Computed values

Calculations on the TiN/2.4 nm HfO2/0.7 nm SiO2 gate stack (cap plane: 1 Sc, contact plane: 4 W, 2nd plane: 2 O) with PBEsol rigid separation yield a work of separation W_sep of 4.51 J/m².